Computed values

AlSb in F-43m | r2SCAN | compression modulus 56 GPa [expt.: bulk modulus = 58.17 GPa]
famatinite Ga0.75Al0.25As, (100) in-plane biaxial strain of +1.5% | rev-vdW-DF2 | mean atomic volume 24 Å³/atom
CoNiGeSi in Pmc21, -3% uniaxial strain along [100] | LDA | density of electronic states g(E) within roughly 0.2 eV on either side of the Fermi level 0.359 states/eV per atom | E_strained − E_unstrained 2.215 meV/atom | σ (uniaxial, tension positive) -1.764 GPa
L12 PdPt3 | PBEsol | density of electronic states g(E) within roughly 0.2 eV on either side of the Fermi level 1.756 states/eV per atom | mean Fermi speed 3.093 10⁵ m/s | polycrystalline shear modulus in the Voigt-Reuss-Hill approximation 71.28 GPa | E_Hill 196.5 GPa | C11 334.5 GPa | C12 236.4 GPa
orthorhombic GaAl2P3 in C222_1 | PBEsol | theoretical density 2.946 g cm⁻³ | average nearest-neighbor distance 2.363 angstrom | lattice constant a 5.460 angstrom | length of lattice vector b 16.38 angstrom | lattice constant c 5.462 angstrom
hexagonal WReTe4 in P-6m2 | rev-vdW-DF2 | theoretical density 9.488 g cm⁻³ | average nearest-neighbor distance 2.720 angstrom | lattice constant a 3.599 angstrom | lattice constant c 13.74 angstrom | mean W-site bond distance (CN = 6) 2.748 angstrom
YInF6 in P4/mmm, -1.5% biaxial strain in the (110) plane | PET-MAD-S 1.6 (machine-learned potential) | E_strained − E_unstrained 3.782 meV/atom | average in-plane normal stress (+ tensile, − compressive) -2.160 GPa
cubic AlCNi3 in Pm-3m, -2.25% (001) biaxial strain, out-of-plane dimension fixed | PBEsol | density of electronic states g(E) within roughly 0.2 eV on either side of the Fermi level 0.385 states/eV per atom | E_strained − E_unstrained 19.19 meV/atom | average in-plane normal stress (+ tensile, − compressive) -13.95 GPa
B4N3As in P-6m2 | GFN1-xTB (tight binding) (remark: doubtful: it relaxed to a cell whose proportions differ from the given one's by over 8%) | mean atomic volume 10 Å³/atom
trigonal Cu2ScGaO4 in P-3m1 | SevenNet-0 (machine-learned potential) | lowest zone-center optical phonon frequency (negative if imaginary) 40.67 1/cm
cubic CsGeCl3 | r2SCAN | effective mass of electrons 0.17 m_e
ordered H2Mg0.5Cd0.5O2, free-standing 2D crystal, +1% equibiaxial in-plane strain | PBE | ionization potential 4.2 eV
SnCd2Se2Te in Immm | MACE-MPA-0 (machine-learned potential) (remark: without LO-TO splitting) | highest phonon wavenumber at q = 0 (without LO–TO splitting) 131 1/cm
NaSbO3 in Cmcm | vdW-DF2 | effective mass of electrons 0.48 m_e
orthorhombic ordered In0.5Al0.5P0.5Sb0.5 in Pmm2 | PBE0@PBE | calculated direct gap Eg,dir 1.285 eV
hexagonal LuAuGe in P6_3mc, [11-20] axis strained by +1.5%, remaining dimensions unchanged | PBE (remark: doubtful) | density of electronic states g(E) within roughly 0.2 eV on either side of the Fermi level 0.153 states/eV per atom